Calculations on ZrRuSi on GaN(0001) with r2SCAN yield a γ_int of 0.35 J m-2.
With r2SCAN+rVV10, we obtain for Pnma BaH2(001) on I-42d AgInS2(101) a W_sep of 0.98 J m-2, a minimum distance across the interface d_min of 1.76 angstrom and an interfacial dipole of -2.32 eV.
With r2SCAN+rVV10 with HSE06 band edges, we obtain for the Ti3InN(100)/InGaSb2(001) [zincblende (100)] contact (remark: this method failed a lab check: a barrier's change between two metals on one substrate) a Φ_Bn of 0.14 eV and a Φ_Bp of -0.03 eV.
With r2SCAN+rVV10, we obtain for the platinum monogermanide (001)/diiridium phosphide (100) interface a W_sep of 3.45 J m-2, a minimum distance across the interface d_min of 2.39 angstrom and a contact potential difference (CPD) of -0.36 eV.
Calculations on R-3m HgIn(01-12) on R-3m Bi4Se3(0001) with r2SCAN+rVV10 yield a W_sep of 0.61 J m-2, a minimum distance across the interface d_min of 3.17 angstrom and a contact potential difference (CPD) of -0.41 eV.
Calculations on Ti-ended Mn5Si3-type pentatitanium trisilicide (0001) with an aluminum(111) overlayer with r2SCAN+rVV10 (remark: this method failed its lab check) yield a W_sep of 2.86 J m-2, a W_adh (upper limit 2 × metal surface energy) of 2.06 J m-2 and a contact angle of 0 degrees.
With r2SCAN+rVV10 with HSE06 band edges, we obtain for C2/m AlNbO4(110) on I-42m Cu2ZnGeS4(110) a valence-band edge of AlNbO4 above that of Cu2ZnGeS4 of -2.31 eV and a conduction-band edge of AlNbO4 above that of Cu2ZnGeS4 of 1.15 eV.
Calculations on a cesium peroxide (011)/SiGe(110) junction with r2SCAN+rVV10 with HSE06 band edges yield a valence-band edge of CsO above that of SiGe of -0.69 eV and a conduction-band edge of CsO above that of SiGe of 1.53 eV.
Calculations on a-HfO2 with an In3Cu metal gate with r2SCAN (remark: a learned potential made the glass) yield a work function of the metal surface exposed by separating the interface of 4.026 eV and an unrelaxed W_sep of 0.395 J m-2.
With r2SCAN, we obtain for VPt2 on ZnSe(001) a γ_int of 1.37 J m-2.
With r2SCAN, we obtain for zirconium deposited on diamond(111) a γ_int of 0.40 J m-2.
Calculations on CuZn deposited on silicon(111) with r2SCAN with HSE06 band edges (remark: this method failed its lab check) yield a Φ_Bn of 0.62 eV and a Φ_Bp of 0.49 eV.
With r2SCAN+rVV10, we obtain for the terbium vanadate (110)/dicalcium silicide (100) interface a W_sep of 0.89 J m-2, a minimum distance across the interface d_min of 2.25 angstrom and an interfacial dipole of 2.16 eV.
When BeS (F-43m) is measured, the band gap is 5.5 eV. Calculations on BeS [F-43m] with r2SCAN+rVV10 yield a theoretical VBM–CBM gap of 3.5 eV.
Calculations on the Co2MnGa(110)/niobium diarsenide (001) interface with r2SCAN+rVV10 yield a minimum distance across the interface d_min of 2.35 angstrom and a contact potential difference (CPD) of 0.87 eV.
Calculations on P63/mmc Pr(0001) on I41/a CaZnF4(112) with r2SCAN+rVV10 (remark: this method failed a lab check: work of separation) yield a W_sep of 1.71 J m-2.